DFT results

Q: What does DD-RSH-CAM give for sodium aluminum sulfide (NaAlS₂) [I4̄2d, tetragonal]?
A: The computed electronic band gap is 5.88 eV.

Q: What does DFT-r2SCAN give for titanium indium nitride (Ti₂In₂N) [R3̄m, rhombohedral]?
A: The B_0 is 112 GPa.

Task: estimate the DFT-HSE06 result for Ag16Be8Ge7TeO32 [C2].
Answer: atomic volume 11.9 A^3/atom

Q: What does DFT-PBEsol give for platinum copper germanide (Pt₁₄CuGe) [R3m, rhombohedral]?
A: The mass per unit volume is 20.09 g/cc, the energy above the convex hull of competing phases is 35 meV per atom and the electronic density of states at the Fermi level N(E_F) is 1.23 per eV per atom.

Task: estimate the r2SCAN+rVV10 result for the (001) facet of cesium gold hydride (Cs₂AuH₂) [I4/mmm, tetragonal].
Answer: surface energy per unit area 0.28 J/m^2

Q: What does revTPSS give for copper vanadium iodide (Cu₂VI₅) [Cm, monoclinic]?
A: The atomic volume is 30.8 A^3/atom.

Q: What does DFT-r2SCAN give for the (211) facet of niobium nickel arsenide (NbNi₄As₂) [P4₂/mnm, tetragonal] (spin-paired calculation)?
A: The surface energy per unit area is 1.49 J/m^2.

Q: What does r2SCAN+rVV10 give for hexagonal gallium(II) sulfide?
A: The shear modulus is 23 GPa and the elastic modulus is 57 GPa.

Q: What does DFT-HSE06 give for TlScSe2 [R-3m]?
A: The computed smallest direct gap is 1.95 eV.

Q: What does DFT-r2SCAN give for yttrium zirconium oxide (Y₂Zr₅O₁₃) [P1, triclinic]?
A: The shear modulus is 96 GPa and the elastic modulus is 250 GPa.

Task: estimate the DFT-r2SCAN result for the (310) surface of Pd16B3 [C2/c] (remark: on (310), C next to Pd, O to B and Pd).
Answer: r²SCAN co-adsorption energy of adjacent CO₂ fragments -0.97 eV

Task: estimate the DFT-r2SCAN result for lithium yttrium silver selenide (Li₃Y₄AgSe₈) [R3̄m, rhombohedral].
Answer: ΔE_f -1.82 eV/atom

Q: What does DFT-r2SCAN give for the (111) facet of VNi₁₂CuZn₂ intermetallic [I4/mmm, tetragonal]?
A: The non-dissociative N₂ adsorption energy with the r2SCAN functional is -0.66 eV.

Task: estimate the r2SCAN+rVV10 result for LaSr₄AsSe₄ [I4/mmm, tetragonal].
Answer: mass per unit volume 4.85 g/cc, energy above the convex hull of competing phases 19 meV per atom and atomisation energy per atom 4.85 eV/atom

Task: estimate the r2SCAN+rVV10 result for WTaCsO₅F₂ [P1, triclinic].
Answer: net magnetization 0.00 μB/atom

Q: What does DFT-r2SCAN give for fresnoite-type V₃Rb₂O₈?
A: The ΔE_f is -2.59 eV/atom.

Task: estimate the DFT-r2SCAN result for vanadium oxide (V₅O₁₂) [P1̄, triclinic].
Answer: shear modulus 26 GPa and elastic modulus 66 GPa

Task: estimate the DFT-r2SCAN result for Chevrel-type Mo₆CdS₈.
Answer: net magnetization 0.00 μB/atom

Task: estimate the DFT-HSE06 result for Na2MgO2 [Immm].
Answer: computed smallest direct gap 2.52 eV

Q: What does DFT-r2SCAN give for titanium tantalum carbide (Ti₄Ta₂C₅) [C2/m, monoclinic]?
A: The mass per unit volume is 8.09 g/cc, the energy above the convex hull of competing phases is -25 meV per atom, the atomisation energy per atom is 7.57 eV/atom and the electronic density of states at the Fermi level N(E_F) is 0.32 per eV per atom.

Q: What does DFT-HSE06 give for LuLaTeO₆ [P2₁2₁2₁, orthorhombic]?
A: The computed smallest direct gap is 5.16 eV.

Task: estimate the DFT-r2SCAN result for niobium molybdenum carbide (Nb₄Mo₂C₅) [C2/m, monoclinic].
Answer: net magnetization 0.00 μB/atom

Q: What does DFT-r2SCAN give for Na2IrN [P3112]?
A: The ΔE_f is -0.18 eV/atom.

Task: estimate the r2SCAN+rVV10 result for SnGaIn₂HgP₅ [P2₁, monoclinic].
Answer: atomic volume 24.1 A^3/atom

Task: estimate the DFT-r2SCAN result for Rh7CuGe8 [Pm].
Answer: net magnetization 0.00 μB/atom

Task: estimate the r2SCAN+rVV10 result for KZrBi intermetallic [I4/mmm, tetragonal].
Answer: atomic volume 32.0 A^3/atom

Task: estimate the DFT-HSE06 result for Al₆Sr₄O₁₂Se [I4̄3m, cubic].
Answer: computed electronic band gap 4.13 eV

Q: What does HSE06+D3 give for cesium tin telluride (Cs₂SnTe₃) [C2/m, monoclinic]?
A: The computed smallest direct gap is 1.62 eV, the mass per unit volume is 4.83 g/cc and the energy above the convex hull of competing phases is 24 meV per atom.

Task: estimate the DFT-HSE06 result for RbCsSiTe₃ [C2/m, monoclinic].
Answer: computed smallest direct gap 1.78 eV and computed SOC-corrected band gap 1.66 eV

Q: What does DFT-r2SCAN give for Y6SnS4 [Cmcm]?
A: The mass per unit volume is 5.00 g/cc, the energy above the convex hull of competing phases is 11 meV per atom, the atomisation energy per atom is 5.47 eV/atom and the electronic density of states at the Fermi level N(E_F) is 0.41 per eV per atom.

Q: What does r2SCAN+rVV10 give for cesium gallium telluride (CsGa₃Te₄) [Pbam, orthorhombic]?
A: The mass per unit volume is 5.13 g/cc, the energy above the convex hull of competing phases is 23 meV per atom and the atomisation energy per atom is 3.12 eV/atom.

Q: What does r2SCAN+rVV10 give for Cd₃ThP₂Se₂ [R3m, rhombohedral]?
A: The net magnetization is 0.00 μB/atom.